When Fe(V) (9-fold site) in tetragonal AlV3 (No. 123) (substitution level 1/24) is calculated with r²SCAN (remark: doubtful), the average DOS within approximately ±0.4 eV of the Fermi level is 0.579 states/eV per atom, the spin polarisation near the Fermi level is 4.17 %, the total magnetization of the cell is 3.669 μ_B and the highest spin magnetic moment among all atomic sites is 2.441 μ_B. When the (110) cubic PtRuP surface (No. 216) (thickness t = 3.9 Å) is calculated with r²SCAN+SOC, the work function is 5.06 eV. We ran GGA-PBEsol on the (100) surface of Ta8Sn (I4/mmm) (4.9 Å film) and found that its average DOS within approximately ±0.2 eV of the Fermi level is 0.847 states/eV per atom. We ran optB86b-vdW on the (110) orthorhombic HC2N3 surface (No. 36) (thickness t = 7.7 Å) and found that its E_vac − E_CBM is 3.65 eV. When Al substituting for Mg in Mg2In9Sn (P4/mmm) (1 in 4) is calculated with HSE, the average DOS within approximately ±0.4 eV of the Fermi level is 0.395 states/eV per atom. We ran HSE12 on orthorhombic Al4Ni2TaTi (No. 25) and found that its mean atomic volume is 14.2 Å³/atom. When neutral V(B) in orthorhombic Co5B2Si (No. 69) (32-atom supercell, elemental reference states) is calculated with GGA-PBEsol (remark: doubtful: it relaxed to a cell whose proportions differ from the given one's by over 8%), the formation energy E_f is 1.41 eV. When neutral Mn(Ni) in monoclinic NiMnNa2O4 (No. 10) (32-atom simulation cell) is calculated with HSE03, the computed largest eigenvalue gap in the neighborhood of the Fermi level is 0.841 eV, the computed gap between the highest occupied and lowest unoccupied levels is 0.000 eV, the total magnetization of the cell is 23 μ_B and the highest spin magnetic moment among all atomic sites is 3.489 μ_B. We ran r²SCAN+D3(BJ) on orthorhombic Cu2AgPS4 (No. 31) and found that its computed energy gap is 1.58 eV. When the (100) tetragonal InCu2Sc2 surface (No. 127) (thickness t = 14.3 Å) is calculated with SCAN+rVV10, the average DOS within approximately ±0.2 eV of the Fermi level is 0.801 states/eV per atom. We ran vdW-DF2 on the (001) monoclinic Mo3WNbTa surface (No. 11) (thickness t = 8.5 Å) and found that its average DOS within approximately ±0.2 eV of the Fermi level is 0.972 states/eV per atom. When orthorhombic Al3InP3As (No. 38) is calculated with HSE, the computed largest eigenvalue gap in the neighborhood of the Fermi level is 1.565 eV and the computed gap between the highest occupied and lowest unoccupied levels is 1.565 eV. When Mo(Pd) (9-fold site) in pašavaite (Pb2Pd3Te2) (substitution level 1/12) is calculated with r²SCAN, the a is 5.873 Å, the lattice parameter b is 8.755 Å, the length of lattice vector c is 6.691 Å, the average distance from the impurity site to the 9 nearest atoms is 2.882 Å and the change in average atomic volume is 0.394 %. When the (100) tetragonal Ag8Sc surface (No. 139) (thickness t = 8.6 Å) is calculated with TASK, the work function is 3.80 eV. When the (100) tetragonal Al2Ga2Mg surface (No. 139) (thickness t = 10.3 Å) is calculated with r²SCAN (remark: doubtful), the average DOS within approximately ±0.2 eV of the Fermi level is 0.352 states/eV per atom. We ran HSE on the (100) tetragonal Zn3AuCa surface (No. 107) (thickness t = 4.1 Å) (remark: doubtful: it includes the strain energy of another functional's geometry) and found that its surface energy is 0.87 J/m^2. We ran r²SCAN on monoclinic PtRu (No. 12) and found that its a is 4.709 Å, its lattice parameter b is 2.721 Å and its length of lattice vector c is 9.155 Å. We ran r²SCAN on monoclinic Al2CuTi (No. 8) and found that its average DOS within approximately ±0.4 eV of the Fermi level is 0.609 states/eV per atom. When triclinic Re3Ta3S11Cl (No. 1) (closely spaced dopants) is calculated with HSE12s (remark: doubtful: it includes the strain energy of another functional's geometry), the pair interaction energy (negative = attractive) is 0.554 eV. When a neutral Ir vacancy (11-fold site) in ScIr6Si4 (P-6m2) (33-atom cell, from the pure elements) is calculated with vdW-DF-cx (remark: doubtful: it includes the strain energy of another functional's geometry), the formation energy E_f is 1.88 eV. We ran AM05 on neutral Se(Te) (site 1 of 2) in monoclinic ordered GeSe0.25Te0.75 (No. 8) (24-atom supercell, elemental reference states) (remark: doubtful: it includes the strain energy of another functional's geometry) and found that its formation energy E_f is -0.12 eV. When monoclinic Pt4La3Ge2 (No. 12) is calculated with vdW-DF2, the average DOS within approximately ±0.2 eV of the Fermi level is 0.684 states/eV per atom. When TiTaMoRu (F-43m) is calculated with SCAN+rVV10, the average DOS within approximately ±0.4 eV of the Fermi level is 0.658 states/eV per atom. We ran r²SCAN+SOC on triclinic Sc3Lu5C6 (No. 1) and found that its hole eff. mass (directional harmonic avg.) is 0.217 m₀.